Computed values

Crystal	Space group	Functional	Remark	Result
wolframite-type InTaO₄	-	DFT-r2SCAN	doubtful: two programs disagree under PBEsol	absorption index k at 193 nm 1.457
Sr₅LaN₄	#12	DFT-PBEsol	-	volume 23.4 Å³ per atom